[hybrid DFT (HSE06)] baddeleyite-type hafnium dioxide, Ba–Cu complex (Ba_Hf–Cuᵢ), lowest-energy structure taken separately for each charge (remark: it may have changed its form; not checked against measurements): transition level above the valence band top at -2% biaxial strain in the (001) plane (-1/-3) = 5.405 eV